{"formula": "baddeleyite-type HfO₂", "case": "Al–N defect pair (Al_Hf–N_O), charge +1, spin 1/2, on the O site with 3 Hf at a mean 2.08 Å, about C1 symmetry, nucleus: O with 1 N at 1.37 Å and 2 Hf at 2.06 to 2.18 Å, 1.37 Å from the atom with the most spin", "xc": "r2SCAN on HSE06 geometries", "remark": "this charge is never the stable one", "¹⁷O nuclear quadrupole coupling e²Qq/h [MHz]": -10.8, "spin density integrated over the atom's Voronoi cell [electrons]": 0.164}